Calculated properties

crystal, symmetry, theory, electronic contribution to the dielectric constant from r2SCAN
trirutile magnesium ditantalate, -, DFT-r2SCAN, 4.68
corundum-type Mg4Nb2O9, -, DFT-r2SCAN, 3.77
orthorhombic SrLaGa3O7, Cmm2, DFT-r2SCAN, 3.42
orthorhombic CaPb2O3, Pnma, DFT-r2SCAN, 5.06
monoclinic Ba2Ag2HfSe5, C2/m, DFT-r2SCAN, 8.14
tetragonal K2ZnGeS4, I-4, DFT-r2SCAN, 4.32
tetragonal Hg2CdZnS4, I-42m, DFT-r2SCAN, 7.24
orthorhombic BaHgGeTe4, Ama2, DFT-r2SCAN, 8.88
aurivilliusite (Hg2OI), -, DFT-r2SCAN, 6.82
monoclinic MgZn2Te3, Cc, DFT-r2SCAN, 6.72
La2ZnO4, P42/ncm, DFT-r2SCAN, 4.70
rhombohedral TiNb3O6, R-3, DFT-r2SCAN, 9.39
Sb4Se3S3, Pmc21, DFT-r2SCAN, 13.53
rhombohedral La3ScO6, R-3, DFT-r2SCAN, 4.11
CuHg2AlTe4, I-4, DFT-r2SCAN, 11.42
MgHgZn2Se4, I-4, DFT-r2SCAN, 6.58